| Crystal | Space group | Case | Theory | Average DOS within approximately ±0.4 eV of the Fermi level [states/eV per atom] |
|---|---|---|---|---|
| V4AuC2S | P-6m2 | neutral S-site vacancy, supercell size: 32 atoms | r2SCAN | 0.644 |